Calculated properties

Q: What does PBE0-D3(BJ)//ωB97X-D3(BJ) give for the Os⁺ + I + 2e⁻ channel of gas-phase OsI electron ionization (remark: not checked against measurements)?
A: The 0 K thermochemical threshold energy is 10.76 eV.

Q: What does ωB97M-V with measured sublimation enthalpies and rev-vdW-DF2's formation energy of the solid give for the reaction Pt(PF3)4(g) + SiH4(g) → PtSi(s) + 4 PF3(g) + 2 H2(g) (remark: this method missed its lab check)?
A: The enthalpy change of the reaction at 298 K is -0.06 eV.

Q: What does r²SCAN+rVV10 give for SiMe3Cl adsorbed on Ru(0001), with a quarter layer of O in hcp hollows (2×2) (undissociated, 0.99 molecules/nm²) (remark: at best metastable, as a reacted form is lower in r2SCAN+rVV10)?
A: The shortest Cl_ads–Ru_surf bond distance is 2.54 Å and the largest Si-Cl bond length change, adsorbed minus free molecule is 0.067 Å.

Q: What does RPBE at r²SCAN's lattice give for Ga on Al's site next to interstitial H in α-Al2O3 in R-3c (charge -1, C3 symmetry)?
A: The length of the defect's H-Ga bond is 1.587 Å.

Q: What does PBEsol give for wurtzite Al0.67Sc0.33N with Zn on 12.5% of the cation sites and compensating vacancies on 4.17% of the N sites (stress-free, one quasi-random Al26Sc16Zn6N46 cell, single domain) (remark: not checked against measurements)?
A: The stress-form piezoelectric constant (e33) is 2.64 C/m², the stress-form piezoelectric constant (e31) is -0.61 C/m², the stress-form piezoelectric constant (e15) is -0.24 C/m² and the effective piezoelectric stress coefficient e31,f of a clamped film is -2.51 C/m².

Task: estimate the r²SCAN-D4//ωB97X-D3(BJ) result for the complex of Al(SiH3)(CH3)2 with HCl resulting from gas-phase silyl group transfer between Al(CH3)2Cl and SiH4 (spin multiplicity 1) (remark: not checked against measurements).
Answer: relative enthalpy at 298 K (vs. separated reactants) 144.2 kJ/mol

Task: estimate the r²SCAN+rVV10//rev-vdW-DF2 result for OH_ads → H_ads + O_ads on CoAl(110), Al/Co-terminated (remark: the same calculation in rev-vdW-DF2 missed its lab check; the slab's lower magnetic state isn't used).
Answer: barrier height from the adsorbed reactant to the transition state 0.97 eV

Task: estimate the r²SCAN+rVV10 result for the etch step (*O)(*Si)(*SiH)SiH + H(g) → (*O)(*SiH)SiH2 + *Si• (H• breaking the Si-Si back bond; O inserted in one of its back bonds) on Si(100)-(2×1), with one H on each dimer atom (1.18 nm² cell) (remark: not checked against measurements).
Answer: product energy relative to the separated reactants -1.54 eV

Task: estimate the transition-state theory on RPBE//r²SCAN+rVV10 result for the reaction H* + H* → H2(g) (recombinative desorption) at neighbouring atoms of two dimers in one row (Si-H and Si-H) on Si(001)-2×1:H with one Ga substituent at the partner site of the first atom's dimer (no H bonded to Ga, surface unit cell of 2.36 nm²) (remark: r2SCAN+rVV10 missed its lab check on barriers).
Answer: log k (base 10, s⁻¹), 400 °C -1.0, log k (base 10, s⁻¹), 600 °C 2.6, log k (base 10, s⁻¹), 800 °C 4.8 and log k (base 10, s⁻¹), 1000 °C 6.3

Q: What does TASK on r²SCAN geometries give for 3C-SiC:N (F-43m, 1.56% of Si sites, [N] = 7.6×10²⁰ cm⁻³) (periodic doping, neutral charge state, lattice vectors held at pristine r2SCAN values, 3m symmetry at the dopant, SOC off) (remark: not checked against measurements)?
A: The total spin moment per impurity is 1 μB, the magnetic moment of the nitrogen atom is 0.24 μB and the magnetic moment on the atoms neighboring N is 0.29 μB.

Task: estimate the ωB97M-V//ωB97X-D3(BJ) result for the reaction MoOCl(NH2)⁺(g) → MoCl(NH2)⁺(g) + O(g) (remark: not checked against measurements).
Answer: dissociation energy at 0 K 5.93 eV

Q: What does r2SCAN give for an In atom (bonded to 6 O; 3.02 Å from the defect) at interstitial H (charge -1; as a hydroxyl; nearest metals Zn at 2.3 Å, In at 2.5 Å, In at 2.6 Å, In at 3.0 Å and Ga at 3.5 Å) in amorphous InGaZnO4 of low density (5.53 g/cm³) (remark: such values missed their lab check, which had only other elements; a learned potential made the glass; metals trap two of the electrons, and in HSE06 such forms are almost never as stable as charge +1; includes a lasting rearrangement of the glass)?
A: The indium-115 quadrupolar coupling C_Q is 142 MHz and the EFG asymmetry parameter η is 0.84.